crystal; theory; remark; log10 of the backward rate constant in site⁻¹ s⁻¹ at 300 °C and unit coverages
reaction Rh(Cp)* → Rh(cyclo[CCHCHCHCH])* + H* on Rh(100); harmonic transition-state theory on RPBE//rev-vdW-DF2; an adsorbate's ring lies on the surface, and has nearly left its metal; 5.4